* Ca₂PdPtAu₂Al₄ (Amm2): DFT (PBEsol) formation energy from the elements -0.77 eV atom⁻¹